Calculated properties

Formula, Space group, Functional, Lowest intraband plasma frequency over all polarization directions [eV], ω_p (maximum over directions) [eV], Root-mean-square Fermi speed ⟨v_F²⟩^(1/2) [10⁵ m/s], Resistivity × mean free path (ρλ) [10⁻¹⁶ Ω m²], ρλ along the best axis [10⁻¹⁶ Ω m²], Resistivity–mean free path product along the least favorable axis [10⁻¹⁶ Ω m²]
W3V7Si6, P-62m, r2SCAN, 2.39, 2.64, 2.59, 22.4, 21.4, 22.9
Sn3Tl4Rh8Mg3, P4/mmm, r2SCAN, 3.55, 3.89, 5.54, 22.4, 21.4, 22.9